Simulation summary

## W(CH₃)₆ adsorbed on Si-terminated tetragonal WSi₂(112) precovered with 4.8 CH₃ per nm², surface cell area 1.24 nm²
rev-vdW-DF2 results
total net Bader charge summed over the adsorbate atoms: 0.00 e
ΔΦ (after minus before adsorption): 0.11 eV
highest-frequency harmonic mode of the adsorbate: 3052 1/cm

## Ru(CO)₄ adsorbed on aluminum-terminated RuAl(100) after deposition of 14.9 at./nm² of aluminum, surface cell area 1.07 nm²
rev-vdW-DF2 results
remark: the layer is metastable
total net Bader charge summed over the adsorbate atoms: -3.79 e
ΔΦ (after minus before adsorption): 0.34 eV
highest-frequency harmonic mode of the adsorbate: 2012 1/cm

## Ni(CH3C(O)CHC(CH2)O)(acac) adsorbed on Al-terminated Ni2Al3(10-11), acac: acetylacetonate
rev-vdW-DF2 results
total net Bader charge summed over the adsorbate atoms: -5.10 e
adsorption-induced work function change at a coverage of one adsorbate per 1.93 nm²: -0.44 eV
highest-frequency harmonic mode of the adsorbate: 3099 1/cm

## GeH₄/Si(111):Cl, with each top-layer Si bonded to a single Cl, coverage 0.87 × 10¹⁴ cm⁻², molecular state
r2SCAN+rVV10 results
q_ads (Bader, net): 0.01 e
vacuum energy level shift on adsorption: 0.01 eV

## SiH₃SiH₂SiH₂ adsorbate on RhSi(011) in the MnP structure type (axis setting b < a < c), Si-terminated and precovered with 10.1 F atoms per nm², surface cell area 1.58 nm²
rev-vdW-DF2 results
remark: the surface itself rearranges; the layer has a lower arrangement that the search missed; may include a further rebuilding of the surface
total net Bader charge summed over the adsorbate atoms: 0.68 e
ΔΦ (after minus before adsorption): -0.71 eV
highest-frequency harmonic mode of the adsorbate: 2209 1/cm

## MoBr₄(ads) on Si-terminated t-MoSi₂(112) (I precoverage = 5.6 nm⁻²), surface cell area 1.24 nm²
rev-vdW-DF2 results
remark: the surface itself rearranges; the layer rearranges into a higher form than its reference, and a lower one may exist; the search may have missed a lower arrangement of the layer
total net Bader charge summed over the adsorbate atoms: -0.93 e
ΔΦ (after minus before adsorption): 0.10 eV
highest-frequency harmonic mode of the adsorbate: 250 1/cm

## IrF₆ on the Si-terminated IrSi(011) surface (axes b < a < c) with a precoverage of 10.2 H per nm², surface cell area 1.57 nm²
rev-vdW-DF2 results
total net Bader charge summed over the adsorbate atoms: -1.86 e
ΔΦ (after minus before adsorption): 1.29 eV
highest-frequency harmonic mode of the adsorbate: 633 1/cm

## MoBr₄ on Si-terminated Mo₃Si(110) with a preadsorbed CH₃ density of 7.4 × 10¹⁴ cm⁻², surface cell area 1.35 nm²
rev-vdW-DF2 results
remark: the layer has a lower arrangement that the search missed
total net Bader charge summed over the adsorbate atoms: -0.12 e
ΔΦ (after minus before adsorption): 0.40 eV
highest-frequency harmonic mode of the adsorbate: 305 1/cm